{"formula": "Li2Cd2NP", "sg": "R3m", "xc": "PBEsol", "length of lattice vector a [Å]": 4.060, "lattice parameter c [Å]": 19.41, "density [g cm⁻³]": 5.100, "mean distance to the closest neighbouring atom [Å]": 2.328}
{"formula": "CaV9Rh", "sg": "P63/mmc, #194", "xc": "PBE", "length of lattice vector a [Å]": 6.847, "lattice parameter c [Å]": 8.856}